DFT results

Crystal	Symmetry	Theory	Result
BaMgAuSn2	I-4m2	r2SCAN	resistivity times mean free path along worst axis 27.5 ×10⁻¹⁶ Ω m²
tetragonal intermetallic Li$_{2}$HfAl$_{9}$	No. 123	r2SCAN	states at the Fermi level 0.29 per eV per atom
Ca3Ni7Cu2	R-3m	r2SCAN	elastic constant (C11) 177 GPa; elastic constant (C12) 82.5 GPa; elastic constant (C13) 71.2 GPa; elastic constant (C33) 207 GPa; elastic constant (C44) 48.5 GPa; elastic constant (C14) 8.3 GPa
La2FeN3	C2/c	r2SCAN	formation energy -1.20 eV/atom